When Ba2CaB2Se2S4 [P-1] is calculated with PET-OMAD-S (machine-learned potential), the shear modulus (VRH average) is 17.19 GPa, the Hill Young's modulus EH is 44.77 GPa, the highest Gamma-point phonon wavenumber of the calculated cell is 852.2 1/cm, the ΔH_mix relative to Ba2CaB2S6 (C2/m) and Ba2CaB2Se6 (C2/m) is 3.469 meV per atom, the Poisson's ratio (Voigt–Reuss–Hill average) is 0.302 and the polycrystalline longitudinal elastic wave velocity vl is 3.968 km/s.